Hf<sub>2</sub>Mn<sub>2</sub>Si<sub>2</sub>C (C2/m) | r2SCAN meta-GGA | formation energy from the elements -0.60 eV atom⁻¹
K<sub>2</sub>TiBr<sub>2</sub>Cl<sub>4</sub> (I4/mmm) | r2SCAN+rVV10 | formation energy from the elements -1.99 eV atom⁻¹
La11Au4In9 (Cmmm) | r2SCAN meta-GGA | formation energy from the elements -0.76 eV atom⁻¹
Hf2Pd2In (P4/mbm) | r2SCAN meta-GGA | formation energy from the elements -0.68 eV atom⁻¹
Cs<sub>2</sub>KNpCl<sub>6</sub> (R-3m) | r2SCAN+U | formation energy from the elements -2.35 eV atom⁻¹
cobaltaustinite (CaCo(AsO<sub>4</sub>)(OH)) | r2SCAN+U | formation energy from the elements -1.96 eV atom⁻¹
Sc<sub>2</sub>Te<sub>3</sub> (scandium(III) telluride) (R-3) | r2SCAN+rVV10 | formation energy from the elements -1.44 eV atom⁻¹
Eu<sub>4</sub>Sb<sub>2</sub>O (I4/mmm) | r2SCAN+rVV10 | formation energy from the elements -1.84 eV atom⁻¹